First-principles data

Q: What does r2SCAN give for Ga4PBiSb2 [#111]?
A: The density of states within about 0.4 eV of the Fermi level is 0.047 states/eV per atom, the shear modulus (Hill average) is 34.68 GPa, the Young's modulus (Hill average) is 86.16 GPa, the energy of mixing from Ga4PBi3 and Ga4PSb3 in the P-43m structure is 4.888 meV/atom, the Poisson's ratio (Hill average) is 0.242 and the longitudinal speed of sound in a polycrystal is 4.185 km/s.

Task: estimate the HISS+SOC result for the Pb4SnSe5(110) surface [#12] (8.1 Å thick).
Answer: theoretical smallest direct gap 1.361 eV

Task: estimate the r2SCAN+rVV10 result for the NiAgCu5(11-20) surface [#160] (5.2 Å thick).
Answer: net moment 0.1 μB/atom

Q: What does HSE06 give for the point defect P_S in K2CuVS4 [#70] (1/16 substitution)?
A: The substitution energy is 2.3 eV.